DFT results

Q: What does r2SCAN give for Cr₂Lu₂CSi₂ (Fmmm, no. 69)?
A: The electronic density of states near the Fermi level (within about 0.4 eV) is 0.659 states/eV per atom.

Q: What does TM give for IrGe₄ (P3₁21, no. 152)?
A: The electronic density of states near the Fermi level (within about 0.4 eV) is 0.237 states/eV per atom.